Computed values

- Rb$_2$PtBr$_2$I$_4$ (I4/mmm, tetragonal), point defect Rb$_{i}$[0], 36-atom cell, from the pure elements: GGA-PBEsol (remark: doubtful) E$_f$ -0.48 eV
- MgScPt (Pnma, orthorhombic), point defect Sc$_{Mg}$[0], 24-atom cell, from the pure elements: DFT-LDA (remark: doubtful: it includes the strain energy of another functional's geometry) E$_f$ -0.22 eV
- CuMnGaS3 (P1), neutral Cu-on-S antisite (next to 2 Cu, 1 Ga and 1 Mn), 36-atom cell, from the pure elements: GGA-PBEsol E$_f$ 3.57 eV
- Mn$_3$Pd$_{12}$Sb (P4/mmm, tetragonal), point defect V$_{Pd}$[0] (site 4 of 5), 32-atom cell, from the pure elements: BEEF-vdW (remark: doubtful: it includes the strain energy of another functional's geometry) E$_f$ 0.97 eV
- Hf2Ti2Al3 (Cmmm), neutral Hf vacancy, 28-atom cell, from the pure elements: GGA-PBEsol E$_f$ 3.80 eV
- TiRhCo$_2$ (P4/mmm, tetragonal), point defect V$_{Ti}$[0], 32-atom cell, from the pure elements: SevenNet-0 (machine-learned potential) E$_f$ 2.95 eV
- Co$_7$Ge (Pmm2, orthorhombic), point defect V$_{Co}$[0] (site 2 of 5), 32-atom cell, Ge-rich: MACE-MPA-0 (machine-learned potential) E$_f$ 1.18 eV
- Cu$_3$NbS$_3$Se (R3m, rhombohedral), point defect V$_{S}$[0], 32-atom cell, from the pure elements: MACE-MPA-0 (machine-learned potential) E$_f$ 3.07 eV
- ordered Ga$_{0.125}$Al$_{0.875}$P$_{0.875}$As$_{0.125}$ (Cm, monoclinic), point defect Li$_{i}$[0], 32-atom cell, from the pure elements: GGA-PBEsol E$_f$ 0.22 eV
- Rh$_9$Co$_2$Zn (P4/mmm, tetragonal), point defect O$_{i}$[0], 48-atom cell, from the pure elements: r²SCAN+rVV10 (remark: doubtful: it includes the strain energy of another functional's geometry) E$_f$ 0.37 eV
- ZrCu$_3$ (C2/m, monoclinic), point defect Cu$_{Zr}$[0] (20-fold site), 36-atom cell, Zr-rich: PET-OMAD-S (machine-learned potential) E$_f$ 1.66 eV
- InGa3Te3S (P3m1), neutral In interstitial, 32-atom cell, from the pure elements: rVV10 (remark: doubtful) E$_f$ 0.87 eV
- In5AlAs6 (P-1), neutral In-on-Al antisite, 48-atom cell, from the pure elements: HSE (remark: doubtful: it includes the strain energy of another functional's geometry) E$_f$ 0.23 eV
- NiSn2 (Fm-3m), neutral H interstitial, 24-atom cell, Sn-rich: GGA-PBEsol E$_f$ 0.83 eV
- Pt$_2$Pd (I4/mmm, tetragonal), point defect V$_{Pd}$[0], 27-atom cell, Pd-rich: r²SCAN-L (remark: doubtful: it includes the strain energy of another functional's geometry) E$_f$ 0.82 eV
- Si8Ge5Sn3 (P3m1), neutral Ge vacancy (site 5 of 5), 64-atom cell, from the pure elements: GAM (remark: doubtful: it includes the strain energy of another functional's geometry) E$_f$ 1.80 eV
- LaZnRhGe$_2$ (I$\bar{4}$m2, tetragonal), point defect V$_{Ge}$[0], 25-atom cell, from the pure elements: r²SCAN E$_f$ 1.63 eV
- ordered Mg$_{0.1}$Cd$_{0.1}$Zn$_{0.8}$Te (P1, triclinic), point defect H$_{i}$[0], 40-atom cell, from the pure elements: r²SCAN (remark: doubtful) E$_f$ 2.13 eV
- Hf3TiIr12 (P4/mmm), neutral C interstitial, 32-atom cell, from the pure elements: r²SCAN (remark: doubtful) E$_f$ 0.11 eV
- Y2TeSe (P4mm), neutral Se-on-Te antisite, 32-atom cell, from the pure elements: GGA-PBEsol E$_f$ -0.99 eV
- CoPt$_6$Ni$_5$ (P4/mmm, tetragonal), point defect V$_{Ni}$[0] (site 2 of 3), 48-atom cell, from the pure elements: SevenNet-l3i5 (machine-learned potential) E$_f$ 0.91 eV
- TiSn$_2$PtSe$_8$ (P2/m, monoclinic), point defect Pt$_{Se}$[0] (next to 2 Sn and 1 Ti), 24-atom cell, from the pure elements: r²SCAN+rVV10+SOC (remark: doubtful: it includes the strain energy of another functional's geometry) E$_f$ 1.19 eV
- Co9Se8 (I4/mmm), neutral Co vacancy (7-fold site), 34-atom cell, Se-rich: rev-vdW-DF2 (remark: doubtful: it includes the strain energy of another functional's geometry) E$_f$ -0.13 eV
- Ba$_2$Ga$_3$Al$_4$Ge (P$\bar{4}$m2, tetragonal), point defect Ga$_{Al}$[0] (site 3 of 3), 40-atom cell, from the pure elements: r²SCAN E$_f$ -0.15 eV